Computed values

When CoPt₂Ni₃Si₆ [P4mm] (ε = +1% along [110], all other strain components zero) is calculated with r2SCAN meta-GGA, the density of states N(E) averaged over approximately E_F ± 0.4 eV is 0.255 states/eV per atom, the strain energy E_s is 1.194 meV/atom and the σ_uniaxial (tensile > 0) is 3.133 GPa.